bare Ta(110) surface, surface Ta atom (bonded to 10 Ta, and to 2 C of the adsorbate; level with the adsorbate-free surface's top heavy atom) beside reacted C2H4 (split into C2H2 (on Ta) and 2 × H (on Ta)), coverage 0.81 per nm² | r2SCAN ΔSCF on r2SCAN+rVV10 geometries (remark: other products may be lower) | Ta 4f7/2 BE (vs. E<sub>F</sub>, one-point calibration to experiment): 22.09 eV | ΔE<sub>B</sub>(Ta 4f7/2) relative to the substrate line: 0.53 eV | initial-state Ta 4f7/2 chemical shift referenced to the substrate signal: 0.55 eV | final-state component of the Ta 4f7/2 CLS (referenced to the substrate line): -0.02 eV